Computed values

compound & symmetry & system & method & remark & result \\
\hline
NbW2 (010) surface & No. 65 & d_slab = 4.5 Å & RPBE & - & density of states within about 0.2 eV of the Fermi level 1.088 states/eV per atom \\
Cs4NF (010) surface & No. 12 & d_slab = 4.5 Å & PBE & doubtful & density of states within about 0.2 eV of the Fermi level 0.789 states/eV per atom \\
LiIrGa2 & - & film, in (110) orientation,, thickness ≈ 8 Å & RPBE & - & density of states within about 0.2 eV of the Fermi level 0.399 states/eV per atom \\
SrPd2As2 (100) surface & No. 139 & d_slab = 6.5 Å & optB88-vdW & - & density of states within about 0.2 eV of the Fermi level 0.509 states/eV per atom \\
Co2AlSi2 (11-20) surface & No. 164 & d_slab = 5.8 Å & PBE & - & density of states within about 0.2 eV of the Fermi level 0.586 states/eV per atom \\
Te & Pm-3m & (111) surface, 3.6 Å film & PBEsol & - & density of states within about 0.2 eV of the Fermi level 0.796 states/eV per atom \\
Co2AgCu (010) surface & No. 8 & d_slab = 6.5 Å & PBEsol & - & density of states within about 0.2 eV of the Fermi level 1.012 states/eV per atom; spin polarisation near the Fermi level -69.48 %; largest spin moment on one atom 1.831 μB \\
TaW & Cmmm & - & PBEsol & - & density of states within about 0.2 eV of the Fermi level 0.746 states/eV per atom; mean Fermi velocity 6.498 10⁵ m/s \\